First-principles data

* Ca2MgO3 (space group P-3m1), (11-20) surface, 8.1 Å film: rev-vdW-DF2 (remark: doubtful: it includes the strain energy of another functional's geometry) E_surf 1.70 J m-2
* rhombohedral IrKS₂ (space group R3m), (112̄0)-oriented surface, 12.9 Å film: r²SCAN E_surf 0.93 J m-2
* tetragonal CoP₂U (space group P4/nmm), (100)-oriented surface, 3.7 Å film: PBEsol+SOC E_surf 1.71 J m-2
* Li2IrSi3 (space group P63/mmc), (10-10) surface, 12.9 Å film: r2SCAN+SOC (remark: doubtful: it includes the strain energy of another functional's geometry) E_surf 1.02 J m-2
* monoclinic AgGaTe₃Zn (space group Cm), (010)-oriented surface, 8.7 Å film: PBEsol E_surf 0.28 J m-2
* double perovskite LuNbO₆Sr₂, (010)-oriented surface, 8.7 Å film: PBEsol E_surf 1.18 J m-2
* rhombohedral Pb₃S₂Se₃Sn₂ (space group R3m), (112̄0)-oriented surface, 4.2 Å film: LDA (remark: doubtful: it includes the strain energy of another functional's geometry) E_surf 0.32 J m-2
* rhombohedral AsCdInS (space group R3m), (112̄0)-oriented surface, 8.5 Å film: LDA (remark: doubtful: it includes the strain energy of another functional's geometry) E_surf 0.54 J m-2
* cubic Bi₅Se₈ (space group F4̄3m), (001)-oriented surface, 11.9 Å film: r²SCAN E_surf 0.16 J m-2
* ZrTiNb2N4 (space group P3m1), (11-20) surface, 4.5 Å film: r2SCAN+D3(BJ)-ATM E_surf 2.86 J m-2
* tetragonal ordered Cd₀.₂₅Hg₀.₅Zn₀.₂₅S (space group I4̄2m), (100)-oriented surface, 5.7 Å film: r2SCAN+SOC (remark: doubtful: it includes the strain energy of another functional's geometry) E_surf 0.74 J m-2
* 2H-CuO₂Y, (112̄0)-oriented surface, 5.3 Å film: PBEsol E_surf 1.12 J m-2